First-principles data

free pair of neutral helium and osmium atoms, zero of energy at infinitely separated atoms, lowest electronic state obtained by scalar-relativistic ωB97M-V (remark: not checked against measurements; lacks spin-orbit coupling, which matters here) → pair potential V(r) at r = 2 Å 0.712 eV, pair potential V(r) at r = 2.2 Å 0.461 eV, pair potential V(r) at r = 2.4 Å 0.287 eV, pair potential V(r) at r = 2.6 Å 0.170 eV, pair potential V(r) at r = 2.8 Å 0.096 eV, pair potential V(r) at r = 3 Å 0.051 eV
free pair of neutral magnesium and chlorine atoms, zero of energy at infinitely separated atoms, lowest electronic state obtained by scalar-relativistic MP2 (remark: not checked against measurements) → pair potential V(r) at r = 0.9 Å 81.02 eV, pair potential V(r) at r = 1 Å 56.31 eV, pair potential V(r) at r = 1.1 Å 39.36 eV, pair potential V(r) at r = 1.2 Å 26.69 eV, pair potential V(r) at r = 1.3 Å 17.07 eV, pair potential V(r) at r = 1.4 Å 10.04 eV
free pair of neutral oxygen and argon atoms, zero of energy at infinitely separated atoms, lowest electronic state obtained by scalar-relativistic LDA (remark: not checked against measurements) → pair potential V(r) at r = 0.8 Å 71.24 eV, pair potential V(r) at r = 0.9 Å 39.15 eV, pair potential V(r) at r = 1 Å 21.29 eV, pair potential V(r) at r = 1.1 Å 11.37 eV, pair potential V(r) at r = 1.2 Å 5.920 eV, pair potential V(r) at r = 1.3 Å 2.975 eV
free pair of neutral iodine and cesium atoms, zero of energy at infinitely separated atoms, lowest electronic state obtained by scalar-relativistic MP2 (remark: not checked against measurements) → pair potential V(r) at r = 0.8 Å 821.6 eV, pair potential V(r) at r = 0.9 Å 533.1 eV, pair potential V(r) at r = 1 Å 351.9 eV, pair potential V(r) at r = 1.1 Å 239.8 eV, pair potential V(r) at r = 1.2 Å 167.7 eV, pair potential V(r) at r = 1.3 Å 119.6 eV
an isolated pair of neutral Ti and Pb atoms, lowest electronic state found, relative to the separate atoms by scalar-relativistic r2SCAN (remark: not checked against measurements; r2SCAN's free Ti atom has a configuration that isn't the lowest in CCSD(T); lacks spin-orbit coupling, which matters here) → pair potential V(r) at r = 1.6 Å 16.95 eV, pair potential V(r) at r = 1.8 Å 6.867 eV, pair potential V(r) at r = 2 Å 2.152 eV, pair potential V(r) at r = 2.2 Å -0.172 eV, pair potential V(r) at r = 2.4 Å -1.292 eV
free pair of neutral carbon and silicon atoms, zero of energy at infinitely separated atoms, lowest electronic state obtained by scalar-relativistic ωB97M-V (remark: not checked against measurements) → pair potential V(r) at r = 0.3 Å 918.3 eV, pair potential V(r) at r = 0.35 Å 639.8 eV, pair potential V(r) at r = 0.4 Å 454.0 eV, pair potential V(r) at r = 0.45 Å 328.3 eV, pair potential V(r) at r = 0.5 Å 242.1 eV, pair potential V(r) at r = 0.6 Å 139.4 eV
free pair of neutral copper and cadmium atoms, zero of energy at infinitely separated atoms, lowest electronic state obtained by scalar-relativistic CCSD(T) (remark: not checked against measurements) → pair potential V(r) at r = 2.4 Å -0.410 eV
free pair of neutral sulfur and chromium atoms, zero of energy at infinitely separated atoms, lowest electronic state obtained by scalar-relativistic ωB97M-V (remark: not checked against measurements) → pair potential V(r) at r = 1.8 Å -2.079 eV, pair potential V(r) at r = 2 Å -3.043 eV
free pair of neutral phosphorus and lanthanum atoms, zero of energy at infinitely separated atoms, lowest electronic state obtained by scalar-relativistic PBE0 (remark: not checked against measurements) → pair potential V(r) at r = 0.25 Å 8786.8 eV, pair potential V(r) at r = 0.3 Å 5823.6 eV, pair potential V(r) at r = 0.35 Å 3926.5 eV, pair potential V(r) at r = 0.4 Å 2741.3 eV, pair potential V(r) at r = 0.45 Å 1985.6 eV, pair potential V(r) at r = 0.5 Å 1483.3 eV
free pair of neutral vanadium and zinc atoms, zero of energy at infinitely separated atoms, lowest electronic state obtained by scalar-relativistic ωB97M-V (remark: not checked against measurements) → pair potential V(r) at r = 1.2 Å 36.67 eV, pair potential V(r) at r = 1.3 Å 24.36 eV, pair potential V(r) at r = 1.4 Å 16.48 eV, pair potential V(r) at r = 1.5 Å 11.25 eV, pair potential V(r) at r = 1.6 Å 7.699 eV, pair potential V(r) at r = 1.8 Å 3.604 eV
free pair of neutral nickel and yttrium atoms, zero of energy at infinitely separated atoms, lowest electronic state obtained by scalar-relativistic ωB97M-V (remark: not checked against measurements) → pair potential V(r) at r = 0.6 Å 980.9 eV, pair potential V(r) at r = 0.7 Å 538.8 eV, pair potential V(r) at r = 0.8 Å 299.7 eV, pair potential V(r) at r = 0.9 Å 173.5 eV, pair potential V(r) at r = 1 Å 103.6 eV, pair potential V(r) at r = 1.1 Å 62.62 eV
free pair of neutral hydrogen and barium atoms, zero of energy at infinitely separated atoms, lowest electronic state obtained by scalar-relativistic LDA (remark: not checked against measurements) → pair potential V(r) at r = 0.6 Å 91.25 eV, pair potential V(r) at r = 0.7 Å 57.36 eV, pair potential V(r) at r = 0.8 Å 36.49 eV, pair potential V(r) at r = 0.9 Å 23.43 eV, pair potential V(r) at r = 1 Å 15.10 eV, pair potential V(r) at r = 1.1 Å 9.632 eV